DFT results

(010) ordered RbCl0.2I0.8 surface (space group Immm, No. 71), 10.8 Å film by HSE06 hybrid DFT -> ionization energy 6.13 eV